A gain peak (mostly the symmetric C-H stretch of CH3 bonded to N) in the infrared difference spectrum (after less before, reacting groups only, field normal to the surface, 20 cm-1 line width) of the step Si-H* + HfCp(NMe2)3 → Si-Hf(C5H5)(NMe2)2* + HNMe2 on 2×1-reconstructed (100) face of silicon with one hydrogen atom chemisorbed on every dimer atom (simulation cell of 1.2 nm²) was studied in r2SCAN+rVV10 (remark: the product may have lower forms), where its harmonic wavenumber equals 2944 cm-1.

Within DFT (r2SCAN), an oxygen–oxygen defect pair (O$_{\mathrm{i}}$–O$_{\mathrm{i}}$) in β-silicon nitride (charge -1, C1 symmetry, local vibrational mode: the only one, mainly a stretch of N-N) is found to have a harmonic wavenumber of 1240 cm-1, a harmonic wavenumber (¹⁵N in place of ¹⁴N at the defect's N) of 1217 cm-1 and a harmonic wavenumber (¹⁵N in place of ¹⁴N at an N 1.37 Å from the defect's N) of 1224 cm-1.

Within r2SCAN+rVV10, a loss peak (mostly the O-H stretch of OH bonded to Si) in the infrared difference spectrum (after less before, reacting groups only, field normal to the surface, 20 cm-1 line width) of the step O-H* + SiH3(NiPr2) → O-SiH3* + HNiPr2 on OH-terminated amorphous SiO$_{2}$ (4.1 OH nm⁻²) (simulation cell of 1.5 nm²) (remark: such values missed their lab check in r2SCAN+rVV10; one small patch, and a learned potential made the glass; the product may have lower forms) is found to have a harmonic wavenumber of 3850 cm-1.

Within HSE06 at r2SCAN's lattice, a niobium–nitrogen defect pair (Nb$_{\mathrm{Hf}}$–N$_{\mathrm{i}}$) in monoclinic hafnium oxide [P2$_{1}$/c] (charge +4, C1 symmetry, local vibrational mode: the highest of 2) (remark: its lab check passed, but had no case like this) is found to have a harmonic wavenumber of 1060 cm-1.

As on Si's site next to interstitial H in 4H-SiC [P63mc] (4H polytype, charge 0, Cs symmetry, local vibrational mode: the 3rd highest of 3) was studied in PBEsol at r2SCAN's lattice, where its harmonic wavenumber equals 1398 cm-1.

The band of the antisymmetric C-H stretch of CH3 bonded to C (4 modes per cell) at the reacting site after the step O-H* + Hf(MeCp)2Me(OMe) → O-Hf(MeCp)2(OMe)* + CH4 on hydroxylated α-Al2O3(0001), with 15.3 bridging OH per nm² (1.4 nm² cell) was studied in rev-vdW-DF2 (remark: such values missed their lab check in r2SCAN+rVV10; the product may have lower forms), where its harmonic wavenumber (intensity-weighted mean) equals 2976 cm-1.

A vacancy–hydrogen defect pair (V$_{\mathrm{C}}$–H$_{\mathrm{i}}$) in diamond (carbon) (charge -1, C3v symmetry, local vibrational mode: the 2nd highest of 2, a bend or wag of H across its bond to C, 2-fold degenerate) was studied in HSE06 at r2SCAN's lattice, where its harmonic wavenumber equals 1410 cm-1.

Within HSE06 at r2SCAN's lattice, interstitial H in InGaZnO4 [P2/m] (Ga and Zn ordered in rows, charge +1, C1 but nearly Cs symmetry, local vibrational mode: the highest of 3, mainly a stretch of O-H) is found to have a harmonic wavenumber of 3735 cm-1.